Calculated properties

Rh₂SbSe₈ (P1̄, No. 2) by PET-OMAD-S (machine-learned potential) (remark: doubtful: the cell and its end members may not have kept one structure) → enthalpy of mixing ΔH_mix from the R3̄ end members Rh₃Se₈ and Sb₃Se₈ 33.38 meV atom⁻¹